{"formula": "InAl5As6", "sg": "P-31m", "case": "-3% uniaxial strain along [1-100], other dimensions held", "xc": "PBEsol", "density of electronic states g(E) within roughly 0.4 eV on either side of the Fermi level [states/eV per atom]": 0.292, "strain energy per atom [meV/atom]": 6.476, "stress along the uniaxial loading direction (positive for tension) [GPa]": -3.779}
{"formula": "InAl2Pt9", "sg": "P-3m1", "xc": "r²SCAN", "bulk modulus [GPa]": 238}